Simulation summary

2H-MoSe2 (P63/mmc) with P on 1% of the Se sites (3.2×10²⁰ cm⁻³), bulk layered crystal, periodic array of neutral dopants, at the undoped r2SCAN+rVV10 lattice, no spin-orbit coupling by LAK on r2SCAN+rVV10 geometries (remark: not checked against measurements) => EV − EF (undoped host with the same number of holes in jellium) 0.182 eV
orthorhombic antimony(III) selenide, Ar at an interstitial site (Arᵢ) by r2SCAN+rVV10 => QTAIM charge of the Ar atom with the defect in the 0 charge state -0.08 e
β-ZrF₄(100) + 1 ZrF₄ unit, added Zr atom (originally bonded to 6 F) carrying 3 HCOO (the surface has 3 F fewer), 1.54 nm² surface cell by r2SCAN+rVV10 => atoms-in-molecules (AIM) Bader charge of Zr 2.84 e, total Bader charge on the ligands -1.94 e, outward relaxation of the Zr atom 0.23 Å, shortest surface bond of the Zr atom 2.05 Å, number of bonds still linking the Zr atom to the surface 3
V_O defect in the interface region of SiO₂ on GaN(11̄00), 0.7 Å into the amorphous SiO2 from interface 1, total charge 0, reaction: the O vacancy + H2 → 2 H on its cations by r2SCAN meta-GGA (remark: one path at one site in one model; an end point may not be fully relaxed; more than one step, with one saddle converged; the path dips below its end; the end differs between HSE06 and r2SCAN; only H's modes are counted; not checked against measurements) => vibrational zero-point term in the forward activation barrier for ¹H -0.004 eV, change in forward barrier height due to zero-point energy, deuterated -0.003 eV, ΔE_ZPE,rev (H) -0.072 eV, zero-point energy correction to the reverse barrier for deuterium -0.051 eV, zero-point energy of the products minus that of the reactants, with hydrogen 0.068 eV, ZPE correction to the reaction energy (D) 0.048 eV
aqueous-phase association [MoO(OH)₃(H₂O)] + H₄SiO₄ ⇌ [MoO(H₃SiO₄)(OH)₂(H₂O)₂], ligand, in any protonation state: silicate by r2SCAN-D4/SMD//B3LYP-D4 with 12 explicit outer waters (remark: not checked against measurements, and ωB97M-V/SMD's mean absolute error on binding constants is 2.5 log units) => logarithm of the equilibrium constant (log_10 K) at 25 °C -1.9
a shorted capacitor of polar (Pca21) Hf0.5Zr0.5O2 (001) between RuAl(110) electrodes, 8 cation planes thick, ordered alloy, CsCl-type RuAl strained to fit the film, abrupt single-domain model, polarization counted from cubic fluorite, with 1/2 N added for each outermost cation at its top interface, at the bottom electrode by LDA on r2SCAN+rVV10 geometries (remark: the same calculation in r2SCAN+rVV10 missed its lab check; includes any change in the interface's bonding) => change in electron barrier height on polarisation reversal (pointing away from the electrode minus towards it) -0.07 eV
Sc/W co-substituted Pca2₁ ZrO₂ (Sc on 6.25% of cation sites, W on 3.12% of cation sites), fully relaxed at zero stress, one Zr₂₉Sc₂WO₆₄ special quasirandom structure, uniform switching path that exchanges the polar and spacer layers by r2SCAN+rVV10 (remark: not checked against measurements; the band's highest image may be no saddle; another path to the same state is lower) => polarisation switching barrier 90.6 meV per formula unit
second intermediate in the aqueous cleavage of the Si-O bond of Si(OH)3-OH by H3PO4, 1 further explicit water, etchant at 1 mol/L, associative path; at this point: adduct by B3LYP-D4/C-PCM => interatomic distance r(Si-O) for the bond to the departing group 2.107 Å
oxygen vacancy in amorphous indium–gallium–magnesium oxide (In:Ga:Mg atomic ratio 1:1:1), Fermi level at the conduction band edge, relative to ½O₂ by DD-PBE0 (remark: a learned potential made the glass; not checked against measurements) => σ(E_f) over sites, q = +2 0.62 eV
one oxygen atom introduced into the amorphous Cu₅₀Ta₅₀ structure, one amorphous cell, energetically most favourable site, Ta 2.08 Å, Ta 2.16 Å, Ta 2.20 Å, Ta 2.20 Å, Ta 2.21 Å nearby by r2SCAN meta-GGA (remark: a most stable site has a host atom moved to another place, and a lower one may have been missed; a learned potential made the glass) => AIM charge of O -1.37 e, estimated partial volume per O atom 4.9 Å3, maximum host-atom displacement (Cu atom) 4.63 Å
orthorhombic antimony(III) sulfide, Ag at an interstitial site (Agᵢ) by HSE06 hybrid DFT (remark: a lower state may be missing; a further charge may be stable; this method missed its lab check) => max. stable charge state q 3 e, lowest thermodynamically stable charge state -1 e
bare GaN(10-10), surface Ga atom (bonded to 3 N, and to C of the adsorbate; 0.2 Å above the adsorbate-free surface's top heavy atom) beside reacted SiHMe3 (split into C2H7Si (on N) and CH3 (on Ga)), coverage 1.01 per nm² by r2SCAN ΔSCF on r2SCAN+rVV10 geometries (remark: its lab check passed, but had no case like this; its calibration, in a metal, may not carry over; other products may be lower) => binding energy Eb of the gallium 2p3/2 level with respect to the vacuum level of the surface without adsorbates (calibrated to one measured line) 1121.87 eV
gallium(III) arsenide, S–Mg defect pair (S_As–Mg_Ga), charge 0, C3v symmetry, local vibrational mode: the highest of 2, shared by the defect's Mg and S by RPBE at r2SCAN's lattice => harmonic mode frequency ω (64-site supercell, Brillouin zone sampled at one point) 342 cm^-1
amorphous gallium-zinc oxide (1:1 Ga:Zn), O atom (neighbours Ga at 1.89 Å (which has 5 O), Ga at 1.91 Å (5 O), Zn at 2.09 Å (4 O), Zn at 2.32 Å (5 O); 3.71 Å from the defect) at an O vacancy (charge +2; the missing O was bonded to 1 Ga and 3 Zn; nearest metals Ga at 2.1 Å, Zn at 2.7 Å, Zn at 2.8 Å, Zn at 2.9 Å and Ga at 3.2 Å) by HSE06 ΔSCF on r2SCAN geometries (remark: not checked against measurements; a learned potential made the glass; includes a lasting rearrangement of the glass; without the cell's charged background, about 0.2 eV higher per unit of positive charge) => EB(O 1s) − ⟨EB(O 1s, defect-free film)⟩ 0.00 eV
gaseous LaCl3(CO), name: carbonyltrichlorolanthanum by binary-encounter-Bethe (BEB) theory on G0W0 levels//ωB97X-D3(BJ) (remark: not checked against measurements) => electron-impact TICS at 12 eV 0.446 Å², electron-impact TICS at 15 eV 3.45 Å², electron-impact TICS at 20 eV 7.71 Å², electron-impact TICS at 30 eV 13.4 Å², electron-impact TICS at 50 eV 17.9 Å², electron-impact TICS at 70 eV 18.7 Å²
wurtzite GaN co-doped with Ca (4.17% of cation sites) and Ge (4.17% of cation sites), fully relaxed, single Ga₄₄Ca₂Ge₂N₄₈ SQS by r2SCAN+rVV10 (remark: not checked against measurements) => piezoelectrically stiffened longitudinal sound velocity along the c axis 7.96 km/s
C in Fd-3m, Li on C's site, charge -2, spin 1/2, about C3v symmetry, nucleus: C with 4 C at 1.53 to 1.55 Å, 5.19 Å from the atom with the most spin, mean of 3 alike by r2SCAN on HSE06 geometries (remark: in a test radical the isotropic part was over 25% off the all-electron value) => isotropic ¹³C hyperfine coupling constant 7.99 MHz, dipolar part of the ¹³C hyperfine interaction, (A∥ − A_iso)/2 1.18 MHz
niobium(IV) carbide in Fm3̄m, F at an interstitial site (Fᵢ), alternative low-energy site, F kicks out a host C atom and occupies its site, coordinated by 6 Nb and 4 C, 0.42 Å from the nearest ideal C position, with host C displaced off-lattice by PBEsol on rescaled r2SCAN geometries (remark: not checked against measurements) => energy above the r2SCAN ground-state configuration (F coordinated by 6 Nb and 4 C, host C displaced from its lattice position, ZPE not included) 0.25 eV
Si vacancy with added 3 H near the interface of pseudomorphic Si0.5Ge0.5 on Si(001), z = 3.4 Å into Si, with z = 0 at interface 1 by r2SCAN meta-GGA (remark: one site in one model; not checked against measurements) => total energy gain from adding 3 free H atoms, charge state +1 throughout 9.06 eV, total energy gain from adding 3 free H atoms, charge state 0 throughout 9.13 eV, Eb relative to 3 isolated H atoms (Eb > 0 if bound), EF at the valence band maximum of Si₀.₅Ge₀.₅ 9.13 eV, binding energy vs. 3 free H atoms (bound if > 0), Fermi energy at the centre of the Si₀.₅Ge₀.₅ gap 8.89 eV, Eb(3 H), free-atom reference, positive if bound, EF at EC(Si₀.₅Ge₀.₅) 8.65 eV
aqueous Al-N scission with H₃PO₄ as the etching species (Al(OH)₂(H₂O)-NH₂ cluster for AlN), microsolvated by 3 additional H2O, etchant at 1 M, associative route (new group binds the metal first), not the lowest identified by LC-ωPBE-D3(BJ)/SMD//B3LYP-D4 (remark: this method missed its lab check; the metal has fewer neighbors than in many solids, so may react far more easily than its film; the metal may hold too few waters; ωB97M-V's barriers on metals are below measured ones) => effective activation Gibbs energy at 25 °C (maximum rise above the lowest preceding minimum, reactants included) 44.7 kJ/mol
the gas-phase dissociative ionization e⁻ + ScCl2(NiPr2) → ScCl(NiPr2)⁺ (rearranged) + Cl + 2 e⁻ by ωB97M-V//ωB97X-D3(BJ) (remark: not checked against measurements) => minimum energy thermochemically required for the reaction at 0 K 10.99 eV
clean InAs(110) slab, O atom (in ClMoO2; bonded to Mo, and to In of the surface; one of 2 alike) of the adsorbed product of the step MoO2Cl2 → MoO2Cl* + Cl*, surface coverage 0.64 nm⁻² by HSE06 ΔSCF on r2SCAN+rVV10 geometries (remark: its lab check passed, but had no case like this; the product may have lower forms; less sure, as electrons probably drifted into a level that the hole pulls down) => binding energy Eb of the oxygen 1s level with respect to the vacuum level of the surface without adsorbates (calibrated to one measured line) 535.77 eV
buckled-dimer Si₀.₅Ge₀.₅(100)p(2×2) surface without adsorbates, As atom (bonded to 3 H, and to Si of the surface) of intact adsorbed AsH3, surface coverage 0.82 nm⁻² by r2SCAN ΔSCF on r2SCAN+rVV10 geometries (remark: not checked against measurements; one random arrangement of the alloy; at best metastable, as a reacted form is lower) => As 3d5/2 binding energy shift relative to As bonded to 3 H in gas-phase AsH₃ -0.46 eV, As 3d5/2 CLS in the initial-state approximation, relative to As bonded to 3 H in an isolated AsH₃ molecule 2.43 eV, core-hole screening part of the As 3d5/2 CLS relative to As coordinated to 3 H in an isolated AsH₃ molecule -2.89 eV
borosilicate glass with an atomic ratio B:Si = 4:15 (modeled as Si₃₀B₈O₇₂), reaction B-O + H2 → B-H + H-O of one molecule with one B-O bond, single site picked for low TS energy, d(B–O) = 1.37 Å, attacked B coordination 3 O, leaving O coordination 1 B + 1 Si, ∠B–O–Si = 125° by transition-state theory on r2SCAN+rVV10 (remark: not checked against measurements; the glass is a bond-switching model; the attacked bond doesn't fully break; no tunnelling or back reaction) => log10 of the pre-exponential factor in s⁻¹ at 25 °C, including the zero-point contribution 10.0, log₁₀ of the elementary-step rate constant in s⁻¹ once the molecule has reached the bond, at 400 °C -4.2, log10 per-bond rate (s⁻¹, equilibrated with 1 bar of gas, 400 °C) -7.8, log10 of the pre-exponential factor in s⁻¹ at 400 °C, including the zero-point contribution 10.1, log₁₀ of the elementary-step rate constant in s⁻¹ once the molecule has reached the bond, at 900 °C 1.7, log10 per-bond rate (s⁻¹, equilibrated with 1 bar of gas, 900 °C) -1.7
Si–N bond cleavage in the silicon nitride cluster model Si(NHSiH₃)(NH₂)₂-NHSiH₃ by HF with HCl in aqueous solution, 3 more waters included explicitly, 1 mol dm⁻³ etchant with its components already associated, proceeds associatively by ωB97M-V/SMD//B3LYP-D4 (remark: this method missed its lab check) => electronic energy of INT3 (adduct) relative to the separated reactants -224.4 kJ/mol, ΔEel(separated reactants → TS4, Si–N scission) -190.3 kJ/mol, product complex (PC) electronic energy relative to infinitely separated reactants -218.5 kJ/mol
tetragonal strontium titanium oxide in I4/mcm, Ru at the Ti position (Ru_Ti), charge +1, spin 3/2, about C1 symmetry, nucleus: O with 1 Ru at 1.91 Å, 1 Ti at 2.07 Å and 2 Sr at 2.66 to 2.74 Å, 1.91 Å from the atom with the most spin by PBEsol on HSE06 geometries (remark: some of the distortion may be the host's own) => isotropic ¹⁷O HFCC -1.36 MHz, A_dip(¹⁷O) (A∥ = A_iso + 2A_dip) 4.90 MHz, eQV_zz/h at the ¹⁷O nucleus -3.69 MHz, spin density integrated over the atom's Voronoi cell 0.190 electrons
gas-phase reaction ZrCl3(OiPr) → ZrHCl3 + Me2CO by PBE0-D3(BJ) (remark: not checked against measurements; the saddle lies below the separated products; a structure keeps a stray imaginary mode) => STS − S_reactants at 298 K and 1 bar, single step 0 J/(mol K)
gas-phase protolytic ligand exchange between TaI₅ and (CH₃)₃CNH₂ forming Ta((CH₃)₃CNH)I4 and HI by ωB97X-D3(BJ) => Ta–N internuclear separation for the new bond in the first-listed product 1.90 Å, Mayer bond index for the Ta-N bond formed in the first product 1.42, Hirshfeld atomic charge of tantalum in product 1 0.45 e, d(H–I) of the new bond in the second product 1.61 Å, Mayer bond order between the newly bonded H and I atoms in the second product 0.99
amorphous oxide with a metal composition of In:Ga:Zn = 3:2:1, Ga atom (bonded to 4 O; 3.76 Å from the defect) at interstitial H (charge -1; as H on metal; nearest metals Zn at 1.7 Å, In at 1.8 Å, In at 2.6 Å, In at 3.3 Å and Ga at 3.7 Å) by r2SCAN meta-GGA (remark: not checked against measurements; a learned potential made the glass; usually not the lowest form at this charge; without the cell's charged background, about 0.2 eV higher per unit of positive charge; with the core hole its sign may differ) => initial-state chemical shift of the Ga 1s binding energy from its mean in the defect-free film 0.36 eV, ΔEB(Ga 1s, initial state) with respect to the same site in the defect-free cell 0.08 eV
unsaturated bond on a Ga atom bonded to three As atoms, close to the interface of Al₂O₃ on In₀.₅Ga₀.₅As(110), 1.2 Å into the In0.5Ga0.5As from interface 1, the upper (110) face of In0.5Ga0.5As against Al2O3, total charge -1, reaction: Ga-H + H in a bond of the channel → bare Ga + H2 by HISS + transition-state theory with a kT/h prefactor (remark: one path at one site in one model; the bonds that change differ from those named; not checked against measurements) => order of magnitude, log10(k/s⁻¹), of the forward rate with zero-point vibrational energy correction at 125 °C 0.6, order of magnitude, log10(k/s⁻¹), of the forward rate with zero-point vibrational energy correction at 400 °C 5.8
aqueous cleavage of the Si-Br bond of Si(SiH3)3-Br (a cluster model of silicon after a halogen's etch) by water (helped by F⁻), 3 additional explicit H₂O, etchant at 1 mol L⁻¹, associative reaction path by PBE0-D3(BJ)/SMD//B3LYP-D4 (remark: this method missed its lab check; the change with temperature is unreliable; rough, as its top isn't a saddle) => log10 of the Eyring rate constant per bond (s⁻¹) at 80 °C and 1 M etchant 7.2
zinc blende boron nitride, N vacancy (V_N), μ_tot(q = +1) = 0 μB, μ_tot(q = 0) = 1 μB by DD-r2SCAN => trap level Et − Ev (+/0) 5.06 eV, trap depth Ec − Et (+/0) 1.62 eV